Simulation summary

- ordered Sr2.5Ca0.5Bi2 (C2/m): r²SCAN+rVV10 PDOS(E_F) of strontium 4d orbitals per eV per atom of Sr 0.008, PDOS(E_F) of calcium 3d orbitals per eV per atom of Ca 0.005, PDOS(E_F) of bismuth 6s orbitals per eV per atom of Bi 0.001, PDOS(E_F) of bismuth 6p orbitals per eV per atom of Bi 0.031
- Al6 Mn6 Ti1 (Imm2): r²SCAN PDOS(E_F) of titanium 3d orbitals per eV per atom of Ti 0.76, PDOS(E_F) of manganese 3d orbitals per eV per atom of Mn 0.38, PDOS(E_F) of aluminum 3p orbitals per eV per atom of Al 0.16
- In2 Mg1 Rh3 (P4/mmm): r²SCAN PDOS(E_F) of rhodium 4d orbitals per eV per atom of Rh 0.33, PDOS(E_F) of indium 5s orbitals per eV per atom of In 0.014, PDOS(E_F) of indium 5p orbitals per eV per atom of In 0.10
- Y5PtIn4 (P4/mmm): r²SCAN PDOS(E_F) of yttrium 4d orbitals per eV per atom of Y 0.69, PDOS(E_F) of platinum 5d orbitals per eV per atom of Pt 0.24, PDOS(E_F) of indium 5s orbitals per eV per atom of In 0.045, PDOS(E_F) of indium 5p orbitals per eV per atom of In 0.28
- Al4 La2 Pd3 Zn1 (P-4m2): r²SCAN PDOS(E_F) of lanthanum 5d orbitals per eV per atom of La 1.26, PDOS(E_F) of lanthanum 4f orbitals per eV per atom of La 0.10, PDOS(E_F) of palladium 4d orbitals per eV per atom of Pd 0.25, PDOS(E_F) of zinc 3d orbitals per eV per atom of Zn 0.019, PDOS(E_F) of aluminum 3p orbitals per eV per atom of Al 0.84
- As1 Nb1 Ru1 (P-62m): r²SCAN PDOS(E_F) of niobium 4d orbitals per eV per atom of Nb 1.29, PDOS(E_F) of ruthenium 4d orbitals per eV per atom of Ru 0.73, PDOS(E_F) of arsenic 4s orbitals per eV per atom of As 0.031, PDOS(E_F) of arsenic 4p orbitals per eV per atom of As 0.079
- As5 La6 (C2/m): r²SCAN+rVV10 PDOS(E_F) of lanthanum 5d orbitals per eV per atom of La 0.68, PDOS(E_F) of lanthanum 4f orbitals per eV per atom of La 0.053, PDOS(E_F) of arsenic 4s orbitals per eV per atom of As 0.007, PDOS(E_F) of arsenic 4p orbitals per eV per atom of As 0.054
- MnFeRuGe (F-43m): r²SCAN PDOS(E_F) of manganese 3d orbitals per eV per atom of Mn 0.39, PDOS(E_F) of iron 3d orbitals per eV per atom of Fe 0.95, PDOS(E_F) of ruthenium 4d orbitals per eV per atom of Ru 0.66, PDOS(E_F) of germanium 4s orbitals per eV per atom of Ge 0.021, PDOS(E_F) of germanium 4p orbitals per eV per atom of Ge 0.17
- HfZrPd (P4/mmm): r²SCAN PDOS(E_F) of hafnium 5d orbitals per eV per atom of Hf 0.57, PDOS(E_F) of zirconium 4d orbitals per eV per atom of Zr 0.63, PDOS(E_F) of palladium 4d orbitals per eV per atom of Pd 0.21
- Ba1 In9 Rh2 (P6/mmm): r²SCAN PDOS(E_F) of barium 5d orbitals per eV per atom of Ba 0.26, PDOS(E_F) of rhodium 4d orbitals per eV per atom of Rh 0.16, PDOS(E_F) of indium 5s orbitals per eV per atom of In 0.028, PDOS(E_F) of indium 5p orbitals per eV per atom of In 0.13
- Al6 Co1 (Cmcm): r²SCAN PDOS(E_F) of cobalt 3d orbitals per eV per atom of Co 0.80, PDOS(E_F) of aluminum 3p orbitals per eV per atom of Al 0.20
- Fe4Co (I4/mmm): r²SCAN PDOS(E_F) of iron 3d orbitals per eV per atom of Fe 0.39, PDOS(E_F) of cobalt 3d orbitals per eV per atom of Co 0.14
- La5NiIn2 (Pbam): r²SCAN PDOS(E_F) of lanthanum 5d orbitals per eV per atom of La 0.99, PDOS(E_F) of lanthanum 4f orbitals per eV per atom of La 0.11, PDOS(E_F) of nickel 3d orbitals per eV per atom of Ni 0.32, PDOS(E_F) of indium 5s orbitals per eV per atom of In 0.026, PDOS(E_F) of indium 5p orbitals per eV per atom of In 0.75
- B4 Mg1 Nb1 (Immm): r²SCAN PDOS(E_F) of niobium 4d orbitals per eV per atom of Nb 0.64, PDOS(E_F) of boron 2p orbitals per eV per atom of B 0.099
- Ga2 Ho3 Mn3 Si1 (P-62m): r²SCAN PDOS(E_F) of holmium 5d orbitals per eV per atom of Ho 0.53, PDOS(E_F) of manganese 3d orbitals per eV per atom of Mn 0.50, PDOS(E_F) of gallium 4s orbitals per eV per atom of Ga 0.008, PDOS(E_F) of gallium 4p orbitals per eV per atom of Ga 0.24, PDOS(E_F) of silicon 3p orbitals per eV per atom of Si 0.14
- Mg3In2Ga4 (C2/c): r²SCAN PDOS(E_F) of indium 5s orbitals per eV per atom of In 0.11, PDOS(E_F) of indium 5p orbitals per eV per atom of In 0.35, PDOS(E_F) of gallium 4s orbitals per eV per atom of Ga 0.10, PDOS(E_F) of gallium 4p orbitals per eV per atom of Ga 0.35
- Y2Fe3Al9 (C2/c): r²SCAN PDOS(E_F) of yttrium 4d orbitals per eV per atom of Y 0.45, PDOS(E_F) of iron 3d orbitals per eV per atom of Fe 0.95, PDOS(E_F) of aluminum 3p orbitals per eV per atom of Al 0.19
- AgMn2Se4 (Fd-3m): r²SCAN PDOS(E_F) of silver 4d orbitals per eV per atom of Ag 0.11, PDOS(E_F) of manganese 3d orbitals per eV per atom of Mn 0.31, PDOS(E_F) of selenium 4p orbitals per eV per atom of Se 0.45
- NiAlIrO6 (P-31c): r²SCAN+U PDOS(E_F) of nickel 3d orbitals per eV per atom of Ni 0.093, PDOS(E_F) of aluminum 3p orbitals per eV per atom of Al 0.014, PDOS(E_F) of iridium 5d orbitals per eV per atom of Ir 0.86, PDOS(E_F) of oxygen 2p orbitals per eV per atom of O 0.29
- Ga1 Ta2 (I4/mcm): r²SCAN PDOS(E_F) of tantalum 5d orbitals per eV per atom of Ta 0.59, PDOS(E_F) of gallium 4s orbitals per eV per atom of Ga 0.005, PDOS(E_F) of gallium 4p orbitals per eV per atom of Ga 0.073
- Au1 Mg3 (P63cm): r²SCAN PDOS(E_F) of gold 5d orbitals per eV per atom of Au 0.026
- K2LiNiCl6 (R-3m): r²SCAN+U PDOS(E_F) of nickel 3d orbitals per eV per atom of Ni 0.35, PDOS(E_F) of chlorine 3p orbitals per eV per atom of Cl 0.36
- Cu4 Ru1 Sc5 (P4/mmm): r²SCAN PDOS(E_F) of scandium 3d orbitals per eV per atom of Sc 0.73, PDOS(E_F) of ruthenium 4d orbitals per eV per atom of Ru 0.31, PDOS(E_F) of copper 3d orbitals per eV per atom of Cu 0.11
- B2 Ru3 Zr1 (P6/mmm): r²SCAN PDOS(E_F) of zirconium 4d orbitals per eV per atom of Zr 0.75, PDOS(E_F) of ruthenium 4d orbitals per eV per atom of Ru 1.17, PDOS(E_F) of boron 2p orbitals per eV per atom of B 0.14
- Ge1 Ho1 Pd2 (Pnma): r²SCAN PDOS(E_F) of holmium 5d orbitals per eV per atom of Ho 0.38, PDOS(E_F) of palladium 4d orbitals per eV per atom of Pd 0.15, PDOS(E_F) of germanium 4s orbitals per eV per atom of Ge 0.016, PDOS(E_F) of germanium 4p orbitals per eV per atom of Ge 0.33
- Fe7 Pt1 (Im-3m): r²SCAN PDOS(E_F) of iron 3d orbitals per eV per atom of Fe 0.28, PDOS(E_F) of platinum 5d orbitals per eV per atom of Pt 0.10
- In1 Rh5 Sc6 (Immm): r²SCAN PDOS(E_F) of scandium 3d orbitals per eV per atom of Sc 0.35, PDOS(E_F) of rhodium 4d orbitals per eV per atom of Rh 0.37, PDOS(E_F) of indium 5s orbitals per eV per atom of In 0.10, PDOS(E_F) of indium 5p orbitals per eV per atom of In 0.41
- Cu1 Ge2 Ti1 (P4/nmm): r²SCAN PDOS(E_F) of titanium 3d orbitals per eV per atom of Ti 1.18, PDOS(E_F) of copper 3d orbitals per eV per atom of Cu 0.15, PDOS(E_F) of germanium 4s orbitals per eV per atom of Ge 0.021, PDOS(E_F) of germanium 4p orbitals per eV per atom of Ge 0.25
- Ba1 Cu1 In4 (Cmcm): r²SCAN PDOS(E_F) of barium 5d orbitals per eV per atom of Ba 0.37, PDOS(E_F) of copper 3d orbitals per eV per atom of Cu 0.078, PDOS(E_F) of indium 5s orbitals per eV per atom of In 0.080, PDOS(E_F) of indium 5p orbitals per eV per atom of In 0.27
- Cr2 Ni1 Pd9 (P4/mmm): r²SCAN PDOS(E_F) of chromium 3d orbitals per eV per atom of Cr 1.52, PDOS(E_F) of nickel 3d orbitals per eV per atom of Ni 2.28, PDOS(E_F) of palladium 4d orbitals per eV per atom of Pd 1.23
- CeEuNi2Sn4 (Amm2): r²SCAN PDOS(E_F) of cerium 5d orbitals per eV per atom of Ce 0.59, PDOS(E_F) of cerium 4f orbitals per eV per atom of Ce 0.51, PDOS(E_F) of europium 5d orbitals per eV per atom of Eu 0.38, PDOS(E_F) of europium 4f orbitals per eV per atom of Eu 0.81, PDOS(E_F) of nickel 3d orbitals per eV per atom of Ni 0.52, PDOS(E_F) of tin 5s orbitals per eV per atom of Sn 0.048
- N4 Nb1 Sc3 (Cmmm): r²SCAN PDOS(E_F) of scandium 3d orbitals per eV per atom of Sc 0.22, PDOS(E_F) of niobium 4d orbitals per eV per atom of Nb 0.77, PDOS(E_F) of nitrogen 2p orbitals per eV per atom of N 0.095